Calculated properties

According to r2SCAN ΔSCF, a Pt atom (bonded to 12 Pt at 2.74 to 2.85 Å; 4.6 Å into the electrode from the electrode's outer plane) in a stack of monoclinic HfO2(010) between Pt(111) electrodes (remark: atoms' shifts narrowly missed their lab check; one small model of the interface) has a shift in Pt 4f binding energy from its average over the electrode's interior platinum atoms of -0.01 eV.